Computed values

Calculations on Au₂HfS₃ (space group P1̄) with r2SCAN+rVV10 yield a D_calc of 8.61 g/cm3, a decomposition energy (negative if stable) of 41 meV per atom, an atomization energy per atom of 4.82 eV atom⁻¹ and a total DOS at the Fermi energy of 0.10 per eV per atom.

With r²SCAN, we obtain for AlHoTi₂ (space group P1̄) a D_calc of 6.01 g/cm3, a decomposition energy (negative if stable) of 58 meV per atom and a total DOS at the Fermi energy of 0.60 per eV per atom.

Calculations on CeClI (space group P6₃mc) with r2SCAN+U yield a D_calc of 4.63 g/cm3 and a decomposition energy (negative if stable) of 9 meV per atom.

Experiment gives TiNi (austenite, Pm-3m) a density of 6.45 g/cm³ (typical value for wire). Calculations on TiNi (space group P31m) with r²SCAN yield a D_calc of 6.64 g/cm3, a decomposition energy (negative if stable) of 28 meV per atom, an atomization energy per atom of 5.04 eV atom⁻¹ and a total DOS at the Fermi energy of 0.72 per eV per atom.

With r2SCAN+U+rVV10, we obtain for AuCl₆V (space group P2₁/c) a D_calc of 3.91 g/cm3 and a decomposition energy (negative if stable) of 9 meV per atom.

With r²SCAN, we obtain for FeO₆RuSr₂ (space group P1) a D_calc of 5.91 g/cm3 and a decomposition energy (negative if stable) of -39 meV per atom.

With r2SCAN+U, we obtain for MnO₃Tc (space group Pnma) a D_calc of 6.21 g/cm3 and a decomposition energy (negative if stable) of 11 meV per atom.

With r2SCAN+rVV10, we obtain for InZrSbO6 (space group P321) a D_calc of 6.33 g/cm3 and an atomization energy per atom of 5.60 eV atom⁻¹.

With r²SCAN, we obtain for HfO₆W₂ (space group P2₁/c) a D_calc of 10.40 g/cm3, a decomposition energy (negative if stable) of 56 meV per atom and an atomization energy per atom of 6.98 eV atom⁻¹.

With r2SCAN+rVV10, we obtain for Br₆GaHo (space group P1̄) a D_calc of 4.58 g/cm3 and a decomposition energy (negative if stable) of 24 meV per atom.

Calculations on Bi4Te5 (space group P-3m1) with r2SCAN+rVV10 yield a D_calc of 7.74 g/cm3, a decomposition energy (negative if stable) of 2 meV per atom, an atomization energy per atom of 2.77 eV atom⁻¹ and a total DOS at the Fermi energy of 0.01 per eV per atom.

Calculations on AsFTi₂ (space group I4/mmm) with r2SCAN+rVV10 yield a D_calc of 5.70 g/cm3, a decomposition energy (negative if stable) of 312 meV per atom, an atomization energy per atom of 5.04 eV atom⁻¹ and a total DOS at the Fermi energy of 0.55 per eV per atom.

Calculations on B₃Ni (space group Pnma) with r²SCAN yield a D_calc of 4.93 g/cm3, a decomposition energy (negative if stable) of 328 meV per atom, an atomization energy per atom of 5.60 eV atom⁻¹ and a total DOS at the Fermi energy of 0.19 per eV per atom.

Calculations on O₆Sc₃W (space group R32) with r2SCAN+U yield a D_calc of 5.84 g/cm3 and a decomposition energy (negative if stable) of 110 meV per atom.

With r²SCAN, we obtain for Cu3VO4 (space group I-42m) a D_calc of 5.50 g/cm3 and a decomposition energy (negative if stable) of 51 meV per atom.

With r2SCAN+rVV10, we obtain for MoO₇RhTa (space group P2₁/c) a D_calc of 7.23 g/cm3, a decomposition energy (negative if stable) of 33 meV per atom and an atomization energy per atom of 6.16 eV atom⁻¹.